First-principles data

Within DFT (r2SCAN), one hydrogen atom introduced into the amorphous Ru72B28 structure (single cell, lowest-energy site, Ru neighbors at 1.81, 1.88, 1.93 and 2.16 Å) (remark: a learned potential made the glass) is found to have a vibrational frequency of H in the fixed host (lowest of three modes) of 679 cm⁻¹, a vibrational frequency of H in the fixed host (middle of three modes) of 845 cm⁻¹ and a vibrational frequency of H in the fixed host (highest of three modes) of 889 cm⁻¹. Within r2SCAN molecular dynamics, the recoil ejection of Cl from the surface of surface obtained by adding 14.2 Cl atoms per nm² to bare W(110) (Cl recoil perpendicular to and away from the surface, outermost site, 1 Cl–W surface bond, cell area 0.85 nm², 0 K) (remark: not checked against measurements) is found to have an outward kinetic energy left to the Cl once it has escaped (estimated after a recoil of 4.749 eV) of 0.19 eV and an outward kinetic energy left to the Cl once it has escaped (estimated after a recoil of 5.894 eV) of 1.48 eV. Al(N(CH3)2)3 + H → Al(CH3NCH2)(N(CH3)2)2 + H2 (gas-phase abstraction) was studied in ωB97X-D3(BJ), where its Hirshfeld charge on the Al in the first product equals 0.59 e, its H-H distance (new bond in the second product) equals 0.76 Å and its H-H Mayer bond order (new bond in the second product) equals 1.00. The etch step (*O)3Si(OSi(CH3)3) + HF(g) + HF(g) → (*O)3SiF + HF(g) + Si(CH3)3(OH)(g) (HF replacing OSi(CH3)3, with a second HF as the proton's relay) on SiO2 (amorphous) with 2.1 × 10¹⁴ OSiMe3/cm² and 2.1 × 10¹⁴ OH/cm² (scission of the 1.59 Å bond at the Si with starting Si-O bonds of 1.59, 1.61, 1.65 and 1.65 Å, in-plane cell area 1.45 nm²) was studied in HSE06-D3(BJ)//r2SCAN+rVV10 with a ωB97M-V cluster correction (remark: r2SCAN+rVV10 missed its lab check on barriers; one patch of a glass that a learned potential made; one site of one small amorphous model), where its activation barrier (from the adsorbed state) equals 1.06 eV, its transition-state energy (relative to the separated reactants) equals 0.15 eV and its overall barrier (largest rise from any state to a later one, desorption included) equals 1.15 eV. ZrO2:La (Pca2₁, 6.25% cation-site substitution, 1.56% of O sites vacant for charge balance) ((111) epitaxial film, biaxial strain of -1%, alloy modelled by one Zr30La2O63 SQS, spatially uniform switching where the spacer layers turn polar and the polar layers turn into spacers) was studied in DFT (r2SCAN) (remark: not checked against measurements), where its switching barrier equals 37.7 meV per formula unit, its energy of the reversed state relative to the start, with the dopants left in place equals 28.1 meV per formula unit and its spontaneous polarization (half the charge switched along c) equals 45.1 μC/cm². Within rev-vdW-DF2//r2SCAN+rVV10, the etch step (*Ge)GeCl3 + HF(g) → *GeH + GeCl3F(g) (HF breaking the last Ge-Ge back bond; once the site has reacted with 2 Cl2) on Ge(100)-(2×1), with one Cl on each dimer atom (1.28 nm² cell) (remark: not checked against measurements; includes the strain of a crowded layer) is found to have an adsorption energy before reaction (negative if bound) of -0.35 eV. Zn-S bond breaking by acid hydrolysis (H3O⁺, aqueous) in the Zn(OH)(H2O)2-SH cluster model of ZnS (hydrolysis in 1 M etchant with 3 extra explicit solvent waters) was studied in LC-ωPBE-D3(BJ)/SMD//B3LYP-D4 (remark: this method missed its lab check; includes the metal's uptake of water; the metal may hold too few waters), where its Gibbs energy of the reactant complex relative to the separated reactants (25 °C) equals -39.4 kJ/mol, its Gibbs energy of the transition state relative to the separated reactants (Zn-S breaks, 25 °C) equals 25.6 kJ/mol and its Gibbs energy of the product complex relative to the separated reactants (25 °C) equals 4.4 kJ/mol. Within TASK on r2SCAN geometries, F-doped In2O3 (Ia-3, 4.8×10²⁰ cm⁻³, 1.04% of O sites substituted) (without spin-orbit coupling, periodic arrangement of neutral dopant atoms, undoped bulk r2SCAN cell dimensions) (remark: not checked against measurements) is found to have a Fermi level above the conduction band edge of 0.757 eV. Al on Si's site next to Si on N's site in beta-Si3N4 [P63/m] (on the N site with 3 Si neighbours at a mean 1.73 Å, net spin 1 μB at charge +3 and 0 μB at charge +2, in a metastable form at charge +2) was studied in DFT (r2SCAN) (remark: one charge is never the lowest (negative U); such values missed their lab check), where its relaxation energy (charge +3, from the geometry of charge +2) equals 1.05 eV, its Huang Rhys factor (charge +3, from the geometry of charge +2) equals 18, its effective phonon energy (charge +3, along the +3/+2 configuration coordinate) equals 51 meV, its relaxation energy (charge +2, from the geometry of charge +3) equals 1.18 eV, its Huang Rhys factor (charge +2, from the geometry of charge +3) equals 23 and its effective phonon energy (charge +2, along the +3/+2 configuration coordinate) equals 45 meV. Within transition-state theory on RPBE with r2SCAN+rVV10's prefactor, a single Cu adatom at an A step (with a square microfacet) of Ag(111) (remark: the same calculation in r2SCAN+rVV10 missed its lab check on barriers; the prefactor is assumed, and may be tenfold off) is found to have a rate per path of descending the step by exchange (25 °C) of 4e+08 s⁻¹, a rate per path of descending the step by exchange (100 °C) of 2.2e+09 s⁻¹, a rate per path of descending the step by exchange (250 °C) of 1.6e+10 s⁻¹ and a rate per path of descending the step by exchange (400 °C) of 4.6e+10 s⁻¹. Within r2SCAN + T-matrix and Boltzmann transport, a hydrogen-for-oxygen substitution in monoclinic zirconium dioxide [P21/c, no. 14] (three-coordinate oxygen site, charge state -1, defect density 1 × 10^20 cm^-3, without electron-phonon scattering, orientationally averaged) (remark: this method missed its lab check on dopants that give free carriers; the defect's scattering is probably a little low; the change in the bonds probably reaches beyond the atoms calculated; the host's anharmonic force constants fit less well than usual; sensitive to a small gap between the defect's levels) is found to have a reduction of the lattice thermal conductivity at 300 K of 15 % and an added thermal resistivity at 300 K of 16 m K/kW. Within PBEsol at r2SCAN's lattice, a scandium–hydrogen defect pair (Sc_Hf–H_i) in o-hafnia [Pca21, no. 29] (charge -2, C1 symmetry, local vibrational mode: the 3rd highest of 3) is found to have a harmonic wavenumber of 1043 cm-1. An O atom (neighbours Ga at 1.85 Å (which has 4 O), Ga at 1.86 Å (3 O), Ga at 1.89 Å (4 O); 2.87 Å from the defect) at an O vacancy holding one H (charge 0; as H on metal; the missing O was bonded to 3 Ga; nearest metals Ga at 1.6 Å, Ga at 1.7 Å, Ga at 2.3 Å, Ga at 3.3 Å and Ga at 3.4 Å) in amorphous oxide of Ga and Zn in the atomic ratio 5:1 was studied in HSE06 on r2SCAN geometries (remark: a learned potential made the glass; this form is never the stable one in HSE06), where its net s spin on the atom (in its PAW sphere) equals 0.005 electrons and its net p spin on the atom (in its PAW sphere) equals 0.023 electrons. Within PBEsol on r2SCAN+rVV10 geometries, the W/o-HfO2/W stack in short circuit ((001)-oriented Pca2_1 film, (110)-oriented metal) (8 cation planes thick, bcc W strained to fit the film, abrupt single-domain model, polarization counted from cubic fluorite, with 1/2 N added for each outermost cation at its top interface) (remark: not checked against measurements; such voltages were far off in lab checks, mostly with the wrong sign) is found to have a built-in voltage (top electron barrier minus bottom, at zero displacement field) of -0.09 V. Within G0W0@ωB97X-D3(BJ)//ωB97X-D3(BJ), gaseous Mn(CO)4 (name: tetracarbonylmanganese) (remark: not checked against measurements; a ground state's spin is unsure) is found to have a binding energy of occupied level 1 (counted from the highest, with levels of like energy grouped) of 7.1 eV, a binding energy of occupied level 2 (counted from the highest, with levels of like energy grouped) of 7.7 eV, a binding energy of occupied level 3 (counted from the highest, with levels of like energy grouped) of 8.1 eV, a binding energy of occupied level 4 (counted from the highest, with levels of like energy grouped) of 8.7 eV, a binding energy of occupied level 5 (counted from the highest, with levels of like energy grouped) of 14.2 eV and a binding energy of occupied level 6 (counted from the highest, with levels of like energy grouped) of 14.6 eV. A magnesium–copper defect pair (Mg_Al–Cu_i) in alpha-aluminum oxide (charge state 0) was studied in DFT (r2SCAN) (remark: such values missed their lab check), where its initial-state O 1s binding-energy shift from the perfect crystal (mean over 3 atoms 1.8 Å from the defect's centre) equals -0.03 eV, its initial-state O 1s binding-energy shift from the perfect crystal (mean over 3 atoms 2.7 Å from the defect's centre) equals -0.44 eV, its initial-state O 1s binding-energy shift from the perfect crystal (mean over 3 atoms 2.8 Å from the defect's centre) equals 0.37 eV and its initial-state O 1s binding-energy shift from the perfect crystal (one atom 4.6 Å from the defect's centre) equals 0.23 eV. Rh(Me-amd)(CO)2* -> Rh(CH3NC(CH3)NCH2)(CO)2* + H* on Rh(111) with 10.2×10¹⁴ O cm⁻² preadsorbed (1.57 nm² cell, Me-amd: N,N'-dimethylacetamidinate) was studied in r2SCAN+rVV10//rev-vdW-DF2 (remark: the same calculation in rev-vdW-DF2 missed its lab check on clean surfaces' barriers; the slab's lower magnetic state isn't used), where its activation barrier from the adsorbed reactant equals 1.14 eV. Within DD-PBE0 on HSE06 geometries, a calcium-for-silicon substitution in 4H-silicon carbide [P63mc, no. 186] (4H, q = 0, S = 1, Si(k) site, approx. Cs point group) is found to have a net spin on all the C atoms of 1.79 electrons, a net spin on all the Ca atoms of 0.14 electrons and a net spin on all the Si atoms of 0.07 electrons. Within DFT (PBEsol), a rutile TiO2 supercell (16 formula units) with 1 Be and 1 W substituting for Ti atoms (minimum-energy configuration among those tried, relaxed to σ = 0, SG P1, ideal rutile axes a ≤ b, one domain, 0 K, constant strain) (remark: the same calculation in r2SCAN+rVV10 missed its lab check; the rutile cell is partly reconstructed; the rutile cell can't hold a distortion that may lower it; the cell is polar, so this may be a frozen ferroelectric's response; undoped rutile TiO2 comes out much too soft) is found to have a lowest principal static permittivity of 109, a middle principal static permittivity of 138 and a highest principal static permittivity of 250. A surface O atom (bonded to Ga, and to Zr of the adsorbate; 0.1 Å above the adsorbate-free surface's top heavy atom) beside the adsorbed product of the step O-H* + O-Zr(NEtMe)3* → (O)2Zr(NEtMe)2* + HNEtMe (earlier: Zr(NEtMe)4 binds at O-H and loses NEtMe as HNEtMe) on amorphous InGaZnO4 with 6.9 OH groups/nm² (at a coverage of 0.86/nm²) was studied in HSE06 ΔSCF on r2SCAN+rVV10 geometries (remark: its lab check passed, but had no case like this; one small patch, and a learned potential made the glass; the surface is metastable, as it has a lower form; the product may have lower forms), where its core-level O 1s binding energy (from the vacuum level of the adsorbate-free surface, calibrated to one measured line) equals 535.06 eV and its core-level O 1s binding-energy shift (relative to the substrate's own line) equals 0.52 eV. The reaction Si-O + HBr → Si-Br + H-O of one molecule with one Si-O bond in amorphous Hf2Si2O5N2 (at one 1.61 Å bond picked for a low transition state, with the attacked Si bonded to 3 O and 1 N, and the leaving O to 2 Si at an angle of 176° to the bond) was studied in rev-vdW-DF2 on r2SCAN+rVV10 geometries (remark: barely checked against measurements; a learned potential made the glass; other bonds change too; probably about 0.2 eV too low, to judge by coupled cluster on molecules; the search is unsure in glasses with a metal; includes the molecule's move from another atom, where it may react more easily; the attacked bond doesn't fully break), where its activation barrier (from the molecule's lowest state beside the bond) equals 0.57 eV. the aqueous cleavage of the Mo-O bond of MoO2(OH)-OMoO2OH (a cluster model of MoO3) by HO2⁻ (keeping its O-O bond) (3 further explicit waters, etchant at 1 mol/L, a path on which the metal first binds the new group) was studied in LC-ωPBE-D3(BJ)/SMD//B3LYP-D4 (remark: this method missed its lab check; includes the metal's uptake of water; the metal may hold too few waters; forms with a further bridge, which can be much lower, were left out), where its Gibbs energy of the reactant complex relative to the separated reactants (25 °C) equals -82.6 kJ/mol, its Gibbs energy of the first intermediate relative to the separated reactants (with the bond whole and a new group other than water on the metal, 25 °C) equals -75.9 kJ/mol, its Gibbs energy of the second transition state relative to the separated reactants (H transfer, 25 °C) equals -65.3 kJ/mol, its Gibbs energy of the second intermediate relative to the separated reactants (with the bond whole and a new group other than water on the metal, 25 °C) equals -98.5 kJ/mol and its Gibbs energy of the third transition state relative to the separated reactants (Mo-O breaks, 25 °C) equals -43.0 kJ/mol. the aqueous cleavage of the Si-Si bond of SiH3-SiH3 (a cluster model of silicon) by NH3 (3 further explicit waters, etchant at 1 mol/L, direct path with no adduct) was studied in ωB97M-V/SMD//B3LYP-D4 (remark: this method missed its lab check; rough, as its top isn't a saddle), where its log10 of the Eyring rate per bond in s⁻¹ (25 °C, 1 mol/L of etchant) equals -11.5 and its log10 of the second-order Eyring rate constant per bond in L mol⁻¹ s⁻¹ (25 °C, dilute limit) equals -11.5. the gas-phase oxidative addition Ru(CH2CHCH2)2 + HI → RuH(CH2CHCH2)2I was studied in collision theory for hard spheres 5 Å across (remark: not checked against measurements; no saddle was found, and the real rate may be far lower; may be far slower at low pressure), where its log10 of an upper bound on the rate constant in cm³ molecule⁻¹ s⁻¹ (100 °C, high-pressure limit) equals -9.6, its log10 of an upper bound on the rate constant in cm³ molecule⁻¹ s⁻¹ (200 °C, high-pressure limit) equals -9.5, its log10 of an upper bound on the rate constant in cm³ molecule⁻¹ s⁻¹ (300 °C, high-pressure limit) equals -9.5 and its log10 of an upper bound on the rate constant in cm³ molecule⁻¹ s⁻¹ (400 °C, high-pressure limit) equals -9.5. a single Co adatom on Mo(110) with Mn in a quarter of its top layer was studied in r2SCAN+rVV10 (remark: this method missed its lab check on metal adatoms; the added element's arrangement is assumed), where its adsorption energy from the free atom (negative if bound) equals -4.141 eV. Within LAK on r2SCAN geometries, an O atom (bonded to 3 In and 1 Ga; 2.64 Å from the defect) at interstitial H (charge -1; as H on metal; nearest metals In at 1.8 Å, In at 2.0 Å, Ga at 2.7 Å, In at 3.5 Å and In at 3.6 Å) in amorphous In-Ga oxide (In:Ga = 2:1) (remark: such values missed their lab check; a learned potential made the glass; usually not the lowest form at this charge; includes a lasting rearrangement of the glass) is found to have a quadrupole coupling C_Q of ¹⁷O of 1.05 MHz. The removal of one surface atom as RuI3(g) on I-covered Ru(0001) at a coverage of 5.3 I atoms/nm², starting from the clean surface (surface unit cell of 0.76 nm²) was studied in rev-vdW-DF2//r2SCAN+rVV10 (remark: not checked against measurements; an upper bound), where its removal energy (at the easiest site found, with any ligands taken from the surface) equals 10.82 eV. A nitrogen–nitrogen defect pair (N_S–N_S) in tungstenite (tungsten disulfide) [P63/mmc, no. 194] (2H polytype, at the measured lattice, charge 0, Cs symmetry, local vibrational mode: the 3rd highest of 8, shared by the defect's N and N) was studied in DFT (r2SCAN), where its harmonic wavenumber equals 609 cm-1 and its harmonic wavenumber (¹⁵N in place of ¹⁴N at both of the defect's N) equals 590 cm-1. An O atom (bonded to 2 In and 1 Zn; 3.92 Å from the defect) at interstitial H (charge +1; as a hydroxyl; nearest metals Zn at 2.4 Å, Zn at 2.4 Å, In at 2.5 Å, In at 2.6 Å and Ga at 2.7 Å) in amorphous mixed oxide of indium, gallium and zinc in the atomic proportions 2:1:2 was studied in LAK on r2SCAN geometries (remark: such values missed their lab check; a learned potential made the glass), where its quadrupole coupling C_Q of ¹⁷O equals 4.15 MHz. α-In2Se3-type AlGaSSe2 monolayer, atomic planes Se/Al/S/Ga/Se from bottom to top (relaxed from a polar start, tetrahedral metal below and octahedral metal above) was studied in DFT (PBEsol) (remark: not checked against measurements; another form is lower than the polar one), where its lattice constant equals 3.720 Å, its thickness between its outer atomic planes equals 6.08 Å, its height of the middle anion above the metals' mean equals 0.336 Å, its out-of-plane 2D polarization (positive upward) equals -11.89 pC/m and its electrostatic potential step (vacuum above minus below) equals -1.343 V. An O atom (bonded to 2 Si at 1.68 to 1.71 Å and 1 Ti at 2.54 Å; 2.3 Å from the defect's centre; 2.3 Å into the amorphous SiO2 from the electrode's outer plane) at an O vacancy (2.0 Å into the amorphous SiO2 from the electrode's outer plane) in a stack of amorphous SiO2 film with TiN(001) top and bottom electrodes and 1.7 × 10¹⁴ cm⁻² of extra oxygen was studied in PBEsol ΔSCF on r2SCAN geometries (remark: atoms' shifts narrowly missed their lab check; one small model of the interface), where its core-level O 1s binding-energy shift (relative to the same atom without the defect) equals -0.28 eV, its initial-state part of the O 1s shift (relative to the same atom without the defect) equals 0.01 eV and its final-state (screening) part of the O 1s shift (relative to the same atom without the defect) equals -0.29 eV. Within r2SCAN on rescaled PBEsol geometries, cleavage through a sheet of P on Fe sites in the (100) plane of Fe [Im-3m] (3.22 P per nm² or 1 per 4 primitive cells of the plane, neutral cell, cut between atomic planes 1.39 Å apart) (remark: the same calculation in PBEsol missed its lab check) is found to have a change in the relaxed work of separation per P atom (its segregation energy from the crystal to the new surface, negative if it embrittles) of -0.87 eV and a relative change in the relaxed work of separation (from the pure crystal's) of -8.9 %.